Calculated properties

TiZr4S3Se7 [P3m1]
functional: rVV10
compression modulus: 37 GPa

SnTl2Se2O8 [R-3m]
functional: DFT-PBEsol
compression modulus: 35 GPa

Mo5Nb3 [P4/mmm]
functional: DFT-PBEsol
compression modulus: 245 GPa

Sr2IrCu [R3m]
functional: DFT-PBEsol
compression modulus: 30 GPa

SrPbSSe [R3m]
functional: PET-OMAD-S (machine-learned potential)
compression modulus: 49 GPa

In2Ni2Te [P-6m2]
functional: DFT-PBEsol
compression modulus: 89 GPa

LaRu2B2 [Fddd]
functional: DFT-PBEsol
compression modulus: 182 GPa

LiInSeS [I212121]
functional: SevenNet-l3i5 (machine-learned potential)
compression modulus: 32 GPa